Simulation summary

HSE06 predicts that a (11-1)-oriented surface of SrCa3IrO6 in C2, no. 5 (top layer Sr, then CaO2, from the bulk band edges) has an ionization potential of 3.5 eV. r2SCAN with HSE06 band edges predicts that C on As's site in CuGa3As2Se2 in P-4m2 (in the growth that favours it most) has a formation energy with Fermi level in mid gap of 1.73 eV. RPA+ on HSE06's orbitals gives interstitial Si diffusion in Al2O3 (corundum, neutral charge state) (remark: this method missed its lab check) a migration barrier (within the (0 0 1) plane) of 2.15 eV. r2SCAN with HSE06 band edges gives a Pb substitutional on Bi in rhombohedral BiAlO3 in R3c, no. 161 (remark: further charges may be stable) an emission width at 300 K (electron capture at charge 0) of 0.58 eV. r2SCAN predicts that a dilute Sn solute in Nb in Im-3m, no. 229 (remark: it replaces Nb) has a heat of solution from its element of -0.82 eV, a heat of solution at saturation of 0.09 eV, a change of volume of 2.8 Å³ per solute atom and a strongest binding with a neighbouring vacancy of 0.48 eV. r2SCAN+rVV10 gives NiSc7Br12 in R-3 a volume of 26 Å³/atom. r2SCAN with HSE06 band edges predicts that antisite N on the Ga sublattice in ordered In0.125Ga0.875N in Cm, no. 8 (4b site (0.34, 0.25, 0.17)) (remark: further charges may be stable) has a zero phonon line (electron capture at charge +1) of 1.52 eV, a relaxation energy (electron capture at charge +1) of 1.26 eV, a mean phonon energy (electron capture at charge +1) of 36 meV, a lower bound on the Huang Rhys factor (electron capture at charge +1) of 34.8 and a classical barrier to nonradiative capture (electron capture at charge +1) of 0.01 eV. HSE06 gives the (11-20) surface of Sr4PdO6 in R-3c (ending in 2 Sr over 2 O, from the bulk band edges) an ionization potential of 4.5 eV.